DFT results

α-cristobalite SiO2(101) surface with 4.9 single silanol groups per nm², gain peak (mostly the O-H stretch of weakly hydrogen-bonded OH bonded to Si) in the infrared difference spectrum (after less before, reacting groups only, field normal to the surface, 20 cm-1 line width) of the step O-H* + Si(nPr)Cl3 → O-SiCl3* + C3H8, computational cell 1.6 nm² in area; r2SCAN+rVV10 (remark: such values missed their lab check in r2SCAN+rVV10; the product may have lower forms); harmonic vibrational frequency: 3751 cm⁻¹